First-principles data

ScMgAl in No. 194 by r²SCAN => density 2.66 g/cm³, cohesive energy 3.40 eV/atom, states at Fermi level 0.28 per eV per atom
Ta5Mn3 in P4/mmm by r²SCAN => density 14.67 g/cm³, energy above competing phases 13 meV/atom, cohesive energy 6.23 eV/atom, states at Fermi level 0.30 per eV per atom
Ba₂MgMoO₆ in No. 225 by r²SCAN => density 6.14 g/cm³, energy above competing phases -38 meV/atom, cohesive energy 5.74 eV/atom
Cu5As2 in Ibam by r²SCAN => density 8.27 g/cm³, energy above competing phases 46 meV/atom, cohesive energy 3.55 eV/atom, states at Fermi level 0.30 per eV per atom; vs measured: Cu5As2 (koutekite): density 8.48 g/cm³
La₃Cd in No. 221 by r²SCAN => density 6.75 g/cm³, cohesive energy 3.37 eV/atom, states at Fermi level 1.17 per eV per atom
TaNbSe in P4/nmm by rev-vdW-DF2 => density 10.41 g/cm³, energy above competing phases -6 meV/atom, states at Fermi level 0.57 per eV per atom
Tl2HgSiSe4 in I-42m by r²SCAN+rVV10 => density 7.39 g/cm³, energy above competing phases -1 meV/atom, cohesive energy 3.11 eV/atom; vs measured: density 7.39 g/cm³ (tetragonal, X-ray density)
NpAsTe in No. 11 by r²SCAN+rVV10 => density 9.34 g/cm³, energy above competing phases -65 meV/atom, cohesive energy 4.63 eV/atom, states at Fermi level 0.26 per eV per atom
PdSi in P213 by r²SCAN => density 7.88 g/cm³, energy above competing phases 214 meV/atom, cohesive energy 4.68 eV/atom, states at Fermi level 0.22 per eV per atom; vs measured: PdSi (MnP type, Pnma): density 7.693 g/cm³ (X-ray density)
YNbGe in No. 129 by r²SCAN+rVV10 => density 6.69 g/cm³, energy above competing phases -35 meV/atom, cohesive energy 5.83 eV/atom, states at Fermi level 0.33 per eV per atom
xenotime-type ErAsO₄ by r²SCAN => density 6.64 g/cm³, energy above competing phases -286 meV/atom
HoBiSe₃ in No. 62 by r²SCAN+rVV10 => density 7.81 g/cm³, energy above competing phases 61 meV/atom